DFT results

1. rhombohedral CaSnF6(01-12) on a monoclinic InGa3N4(010) [wurtzite (11-20)] substrate: r2SCAN+rVV10 with HSE06 band edges barrier height for holes going from CaSnF6 to InGa3N4 -4.29 eV, barrier height for electrons going from InGa3N4 to CaSnF6 1.49 eV